{"compound": "N on O's site in amorphous InGaZnO4", "system": "at an O site originally bonded to Ga at 1.92 Å, Zn at 2.00 Å, Ga at 2.11 Å, In at 2.25 Å", "method": "HSE06 hybrid DFT", "remark": "a learned potential made the glass; not checked against measurements, and a related check on crystals missed; a single hole may be bound too weakly; one site in one model", "transition level below conduction band (+1/0) [eV]": 0.64, "transition level above valence band (+1/0) [eV]": 1.78}
{"compound": "rhombohedral aluminum fluoride", "system": "Br substituting for F (BrF)", "method": "G₀W₀@r2SCAN + r2SCAN relaxation energies", "remark": "an unsure finite-size correction; the carriers may be the host's own; a charge may not be stable; the host's gap may be too narrow; not converged with the cell's size; not checked against measurements", "transition level above valence band (+3/+2) [eV]": 1.07}
{"compound": "zinc-blende gallium phosphide", "space_group": "F-43m, No. 216", "system": "Sb substituting for Ga (SbGa), charge -1, spin 1/2, about C3v symmetry, nucleus: Sb with 3 P at 2.59 Å, part of the defect and with the most spin", "method": "HSE06 hybrid DFT", "quadrupole coupling eQVzz/h of ¹²¹Sb [MHz]": 405, "field-gradient asymmetry η": 0.00, "net spin on the atom (in its Voronoi cell) [electrons]": 0.337, "net s spin on the atom (in its PAW sphere) [electrons]": 0.061, "net p spin on the atom (in its PAW sphere) [electrons]": 0.181, "net d spin on the atom (in its PAW sphere) [electrons]": 0.001}
{"compound": "reaction Ru(chd)(CO)3* → Ru(chd)(CO)2* + CO* on Ru(10-15) precovered with 5.9 O per nm²", "system": "1.69 nm² cell, chd: 1,3-cyclohexadiene", "method": "RPBE//rev-vdW-DF2", "remark": "a ligand is bound by another atom than usual; the layer rearranges into a higher form than its reference, and a lower one may exist; an adsorbed state may be short-lived; the search may have missed a lower arrangement of the layer; the reactant is unbound in this method, so this means little; the top lies below the separated reactants or products", "activation barrier from the adsorbed reactant [eV]": -0.02}
{"compound": "magnesium- and silicon-codoped wurtzite Al0.67Sc0.33N, with 2.08% and 2.08% of cation sites occupied, respectively", "system": "fully relaxed, single Al30Sc16SiMgN48 SQS, single domain", "method": "DFT (PBEsol)", "remark": "the same calculation in r2SCAN+rVV10 missed its lab check", "piezoelectric constant d33 [pm/V]": 29.3, "piezoelectric constant d31 [pm/V]": -10.5, "piezoelectric constant d15 [pm/V]": -2.6, "piezoelectric constant d33,f of a clamped film (along c) [pm/V]": 14.42}
{"compound": "the reaction Rh(acac)(cod)* → Rh(cod)* + acac* on Rh(111) precovered with 5.7 NH per nm²", "system": "1.57 nm² cell, acac: acetylacetonate, cod: 1,5-cyclooctadiene", "method": "harmonic transition-state theory on r2SCAN+rVV10//rev-vdW-DF2", "remark": "the same calculation in rev-vdW-DF2 missed its lab check on clean surfaces' barriers; any barrier to entering the layer is left out; the slab's lower magnetic state isn't used; may be too fast, as any rise to the separated fragments isn't counted", "log10 of the reaction probability per collision from the gas (300 °C, if the layer doesn't block it)": 0.0}
{"compound": "AlN:Ca,Zr (16.7 and 16.7 cat%, respectively), layered hexagonal structure with the layers fixed flat", "system": "in-plane lattice fixed to that of wurtzite (0001) at -2% biaxial strain, one Al32Ca8Zr8N48 special quasirandom structure", "method": "r2SCAN meta-GGA", "remark": "not checked against measurements", "energy relative to the wurtzite film [meV per formula unit]": 430.5}
{"compound": "tantalum interfacial diffusion at the coincidence-lattice interface of Rh(111) against O-terminated SiO2 α-quartz (0001)", "system": "commensurate 13:4 interface supercell, rotated 13.9°, SiO2 strained -1.5%/-1.5%", "method": "DFT (PBEsol)", "remark": "the same calculation in r2SCAN missed its lab check; an idealized interface", "energy of the substitutional Ta above the most stable state of Ta there [eV]": 0.00, "energy of the pair of substitutional Ta and a vacancy on Rh sites above the most stable state of Ta there [eV]": 0.99}